Computed values

| Crystal | Symmetry | Theory | Result |
|---|---|---|---|
| Cu3PtSr2As4 | P-4m2, #115 | r²SCAN | unscreened plasma energy of free electrons 4.42 eV; least unscreened plasma energy over polarisations 2.96 eV; lowest plasmon 14.75 eV; plasmonic quality −ε1/ε2 at 633 nm 0.18; sunlight absorbed by an opaque piece 43 %; daylight through a 10 nm film 53 % |
| C7H8AgN5O3 | P-1, #2 | r²SCAN+rVV10 | mean Bader basin volume (Ag) 19.4 Å³; mean Bader basin volume (C) 8.5 Å³; mean Bader basin volume (O) 14.8 Å³; mean Bader basin volume (N) 11.1 Å³; mean Bader basin volume (H) 5.5 Å³ |
| Rb2CuMnSe4 | Fddd | r²SCAN+rVV10 | hole mass (along a) 0.62 m_e; hole mass (along b) 3.3 m_e; hole mass (along c) 21 m_e |
| Mg2SrBa8 | C2/m, #12 | r²SCAN | volume 56.0 Å³ per atom |
| Sr3Pd4Ga2 | C2/m | r²SCAN | elastic constant (C46) 6.4 GPa |
| Cr2Sr2O7 | C2/m, #12 | r²SCAN+U | magnetic moment 0.00 μB per atom |
| CaAg2SiTe4 | I-42m | r²SCAN+rVV10 shifted to the HSE06 gap | refractive index at 589 nm (across c) 3.19; refractive index at 589 nm (along c) 3.24 |
| Sm3Si2O8Cl | Pnma, #62 | r²SCAN | electron effective mass 1.10 electron masses |
| Ga3Mn4Cr2C3 | C2/c, #15 | r²SCAN | nearest neighbours (Cr–C) 1.98 Å; nearest neighbours (Mn–C) 2.01 Å; nearest neighbours (Mn–Ga) 2.66 Å |
| Li3Fe(CO3)(PO4) | P21/m | r²SCAN+U | volume 10.2 Å³ per atom |
| Zr4MgSc2 | Cmmm, #65 | r²SCAN | field gradient Vzz (Sc) -1.20 ×10²¹ V/m²; field gradient's asymmetry (Sc) 0.88; quadrupole coupling size (Sc) 6.37 MHz; highest NQR line (Sc) 1.25 MHz; field gradient Vzz (Mg) -1.10 ×10²¹ V/m²; field gradient's asymmetry (Mg) 0.00 |
| Sr8NiCu2 | C2/m | r²SCAN+rVV10 | magnetisation 0.003 T; spin polarisation at Fermi level -20 % |
| BaCs6Br8 | R-3, #148 | r²SCAN+rVV10 | energy above hull 52 meV/atom; cohesive energy 3.36 eV/atom; density 3.91 g/cm³ |
| Co4UB4 | P4_2/nmc, #137 | r²SCAN | interband ε2 (3 eV) 16; interband ε2 (5 eV) 8.9 |
| ZnRuHfSc | P4mm, #99 | r²SCAN | interband ε2 (3 eV) 12; interband ε2 (5 eV) 11 |
| NaLi2PbF8 | P2/m | r²SCAN | nearest neighbours (Li–F) 1.92 Å; nearest neighbours (F–F) 2.03 Å; nearest neighbours (Pb–F) 2.07 Å; nearest neighbours (Na–F) 2.27 Å |